When conduction-band electrons in Ir5Hf3B2 (space group P4/mbm) is calculated with HSE06 + spin-orbit coupling, the S (600 K, doping 1e+18 cm⁻³) is -1 μV K⁻¹, the S (600 K, doping 1e+19 cm⁻³) is -1 μV K⁻¹, the S (600 K, doping 1e+20 cm⁻³) is -1 μV K⁻¹ and the S (600 K, doping 1e+21 cm⁻³) is 0 μV K⁻¹.